First-principles data

Compound  Space group  Case  Theory  Remark  E − E(P21/m) [meV atom⁻¹]
monoclinic As2Ca  #12  -  rVV10  doubtful: it includes the strain energy of another functional's geometry  102.3
tetragonal CaS2Sn  #129  initialized as orthorhombic Pmn2_1  HSE  -  0.00